| crystal | theory | coordination bond length N-F, central atom to ligand [Å] | coordination bond length N-Cl, central atom to ligand [Å] | q_IAO of the central N [e] | central-atom N charge from Bader charge analysis [e] |
|---|---|---|---|---|---|
| gaseous NFCl2 | PBE0-D3(BJ) | 1.387 | 1.744 | 0.00 | 0.12 |